First-principles data

Compound; System; Theory; Remark; Result
H loss from adsorbed H2O to give OH* and H* on Rh(211) after preadsorption of 1.7 C5H5 per nm²; in-plane cell area 1.78 nm²; r2SCAN+rVV10//rev-vdW-DF2; "the same calculation in rev-vdW-DF2 missed its lab check on clean surfaces' barriers; the search may have missed a lower arrangement of the layer; the slab's lower magnetic state isn't used"; "forward activation barrier from the adsorbed reactant 0.75 eV; reverse activation barrier from the separately adsorbed products 1.36 eV"
AlH(CH3)2* → AlH(CH3)* + CH3* step on a mixed Al/Ni-terminated NiAl(110) slab carrying 2.4 co-adsorbed Cp per nm²; in-plane cell area 1.64 nm²; optB88-vdW//rev-vdW-DF2; "the same calculation in rev-vdW-DF2 missed its lab check on clean surfaces' barriers; the layer rearranges into a higher form than its reference, and a lower one may exist; the search may have missed a lower arrangement of the layer"; forward activation barrier from the adsorbed reactant 0.68 eV
CH3OH* → CH2OH* + H* on Ir(211) already carrying 1.8 × 10¹⁴ CH2CHCH2/cm²; in-plane cell area 1.09 nm²; r2SCAN+rVV10//rev-vdW-DF2; the same calculation in rev-vdW-DF2 missed its lab check on clean surfaces' barriers; "forward activation barrier from the adsorbed reactant 0.45 eV; reverse activation barrier from the separately adsorbed products 1.36 eV; change in apparent activation energy relative to the clean surface, both measured from the gas phase 0.28 eV"
the reaction HiPr-amd* → iPr-amd* + H* on Ni/Si-terminated NiSi(010) (axes b < a < c); HiPr-amd: N,N'-diisopropylacetamidine, iPr-amd: N,N'-diisopropylacetamidinate; RPBE//rev-vdW-DF2; may include a sideways shift of the top layer, which this method favours; "forward activation barrier from the adsorbed reactant 1.27 eV; saddle-point energy with respect to the gaseous reactant 0.93 eV"
(CH3)3CNH2* → CH3C(CH2)(CH3)NH2* + H* on Ru(0001) already carrying 5.9 × 10¹⁴ CH3/cm²; in-plane cell area 1.02 nm²; RPBE//rev-vdW-DF2; the reactant is unbound in this method, so this means little; forward activation barrier from the adsorbed reactant 1.01 eV
*CH3CCHC(CH2)O → *CH2C(O)CHC + *CH3 on the Al-terminated (10-11) facet of Ni2Al3; -; optB88-vdW//rev-vdW-DF2; the same calculation in rev-vdW-DF2 missed its lab check; forward activation barrier from the adsorbed reactant 0.96 eV
reaction CoCp(CO)2* → CoCp(CO)* + CO* on Si-terminated CoSi2(111) precovered with 8.1 H per nm²; in-plane cell area 1.49 nm²; r2SCAN+rVV10//rev-vdW-DF2; "the same calculation in rev-vdW-DF2 missed its lab check on clean surfaces' barriers; the layer has a lower arrangement that the search missed"; "forward activation barrier from the adsorbed reactant 0.61 eV; saddle-point energy with respect to the gaseous reactant -0.65 eV"
H loss from adsorbed CH3CH2OH to give CH2CH2OH* and H* on Mo(110) after preadsorption of 2.3 C5H5 per nm²; in-plane cell area 1.75 nm²; optB88-vdW//rev-vdW-DF2; the same calculation in rev-vdW-DF2 missed its lab check on clean surfaces' barriers; "forward activation barrier from the adsorbed reactant 0.90 eV; reverse activation barrier from the separately adsorbed products 1.13 eV"
reaction Al(N(CH3)2)2* → Al(N(CH3)2)* + N(CH3)2* on Al/Cu-terminated θ-CuAl2(101); -; rev-vdW-DF2; "this method missed its lab check; the surface itself rearranges"; forward activation barrier from the adsorbed reactant 0.39 eV
elementary step Al(N(CH3)2)F2* → AlF2* + N(CH3)2* on Al-terminated D0_23 ZrAl3(110); -; rev-vdW-DF2; this method missed its lab check; "forward activation barrier from the adsorbed reactant 0.84 eV; saddle-point energy with respect to the gaseous reactant -1.82 eV"
reaction Al(C2H5)(Cp)* → Al(C2H5)* + (Cp)* on Al/Cu-terminated η2-CuAl(001) (axes b < c < a); -; rev-vdW-DF2; this method missed its lab check; forward activation barrier from the adsorbed reactant 0.03 eV
the reaction SiH2Br2* → SiH2Br* + Br* on Si-terminated Mo5Si3(110); -; r2SCAN+rVV10//rev-vdW-DF2; "the same calculation in rev-vdW-DF2 missed its lab check; it probably has a faster way to split"; "forward activation barrier from the adsorbed reactant 0.76 eV; saddle-point energy with respect to the gaseous reactant -0.83 eV"
adsorbed CH3CH splitting into adsorbed CH3 and CH on tetragonal MoSi2(110) with Mo/Si termination; -; RPBE//rev-vdW-DF2; -; forward activation barrier from the adsorbed reactant 0.95 eV
HfH(NH2)F* → HfHF* + NH2* on Hf/N-terminated HfN(100); -; optB88-vdW//rev-vdW-DF2; the same calculation in rev-vdW-DF2 missed its lab check; forward activation barrier from the adsorbed reactant 1.17 eV